First-principles data

Compound; Space group; System; Functional; Remark; Result
Sc4Al3N7; R-3m; R-3m site ordering, fraction of unlike pairs = 14%; PBEsol; -; E_rel (reference: R-3m ordering, 29% unlike pairs) 1.544 meV per atom
SnSSe; -; 2D sheet, using the TiSSe cell parameters; HSE03; -; calculated VBM–CBM gap 0.7 eV
InAl3O6; R3; +2.4% biaxial strain in the (0001) plane; PBEsol; doubtful; strain energy Es 15.62 meV per atom
cubic strontium zirconium trioxide; Pm-3m; -; LDA+U; -; calculated VBM–CBM gap 3.2 eV